Al4GeO8 (C2/m), Ga on Ge's site, in the growth that favours it most by r2SCAN with HSE06 band edges (remark: further charges may be stable) -> E_f(q = +1, E_F = E_VBM) 2.34 eV, E_f(q = 0, E_F = E_VBM) 1.39 eV, E_f(q = -1, E_F = E_VBM) 3.17 eV
2H-tin disulfide, Cl-for-S substitution (ClS), in the growth that favours it most by r2SCAN+rVV10 with HSE06 band edges (remark: further charges may be stable) -> E_f(q = +1, E_F = E_VBM) -1.15 eV, E_f(q = -1, E_F = E_VBM) 3.27 eV
beryllium oxide (BeO) (P4_2/mnm), F-for-O substitution (FO), in the growth that favours it most by r2SCAN with HSE06 band edges -> E_f(q = +1, E_F = E_VBM) -4.06 eV, E_f(q = 0, E_F = E_VBM) 3.93 eV, E_f(q = -1, E_F = E_VBM) 10.81 eV
Dy₃AgGeS₇ (P6₃, no. 173), iron substituting for dysprosium, in the growth that favours it most by r2SCAN with HSE06 band edges -> E_f(q = +3, E_F = E_VBM) 1.17 eV, E_f(q = +2, E_F = E_VBM) 1.16 eV, E_f(q = +1, E_F = E_VBM) 1.40 eV, E_f(q = 0, E_F = E_VBM) 1.68 eV, E_f(q = -1, E_F = E_VBM) 2.65 eV, E_f(q = -2, E_F = E_VBM) 5.02 eV